We ran PBEsol on HSE06 geometries on Al on Hf's site next to Ti on Hf's site in HfO2 (Pca21) (charge 0, spin 1/2, about C1 symmetry, nucleus: Hf with 7 O at 2.05 to 2.29 Å, 3.57 Å from the atom with the most spin) (remark: a lower, rearranged state exists; the electron may be partly the host's own) and found that its integrated spin magnetization in the atom's Voronoi volume is 0.001 electrons.
When Si on Hf's site next to interstitial O in HfZrO4 (Pc) (polar orthorhombic phase, Hf and Zr in alternate (001) planes, charge -1, spin 1/2, about C1 symmetry, nucleus: Hf with 7 O at 2.04 to 2.22 Å, 3.42 Å from the atom with the most spin) is calculated with r²SCAN on HSE06 geometries (remark: this charge is never the stable one), the integrated spin magnetization in the atom's Voronoi volume is 0.004 electrons.
When scandium incorporated on the silicon sublattice in beta-silicon nitride (charge 0, spin 1/2, about Cs symmetry, nucleus: Si with 4 N at 1.71 to 1.74 Å, 1.74 Å from the atom with the most spin, the higher in isotropic coupling's size of 2 such) is calculated with DD-PBE0 on HSE06 geometries, the integrated spin magnetization in the atom's Voronoi volume is 0.000 electrons.
When Hf on Ga's site in zinc-blende GaAs (F-43m) (charge 0, spin 1/2, about D2 symmetry, nucleus: Ga with 4 As at 2.44 to 2.46 Å, 4.07 Å from the atom with the most spin, mean of 4 alike) is calculated with r²SCAN on HSE06 geometries (remark: another electronic state than HSE06's), the integrated spin magnetization in the atom's Voronoi volume is 0.023 electrons.
When gold on a lattice site paired with lithium at an interstitial site in diamond cubic silicon (Fd-3m) (charge -1, spin 1/2, about C1 symmetry, nucleus: Si with 4 Si at 2.36 to 2.37 Å, 5.85 Å from the atom with the most spin) is calculated with PBEsol on HSE06 geometries, the integrated spin magnetization in the atom's Voronoi volume is 0.035 electrons.
We ran DD-PBE0 on HSE06 geometries on a silicon-on-hafnium antisite paired with a vacancy on the hafnium sublattice in hafnon (hafnium silicate) (charge -1, spin 1/2, about C1 symmetry, nucleus: Hf with 8 O at 2.08 to 2.30 Å, 4.24 Å from the atom with the most spin) and found that its integrated spin magnetization in the atom's Voronoi volume is 0.000 electrons.
When B on C's site next to vanadium (V, which isn't a vacancy) on Si's site in 4H-SiC (P63mc) (4H polytype, charge -1, spin 1/2, on the quasi-cubic site of C and the quasi-cubic site of Si, about Cs symmetry, nucleus: C with 3 Si at 1.85 to 1.87 Å and 1 V at 1.97 Å, 1.97 Å from the atom with the most spin) is calculated with r²SCAN on HSE06 geometries (remark: a mean over unlike nuclei or directions; sensitive to the k-mesh), the integrated spin magnetization in the atom's Voronoi volume is -0.007 electrons.
When tellurium incorporated on the phosphorus sublattice paired with a vacancy on the gallium sublattice in cubic gallium phosphide (charge -1, spin 1/2, about Cs symmetry, nucleus: P with 4 Ga at 2.36 to 2.38 Å, 3.79 Å from the atom with the most spin) is calculated with r²SCAN on HSE06 geometries, the integrated spin magnetization in the atom's Voronoi volume is 0.040 electrons.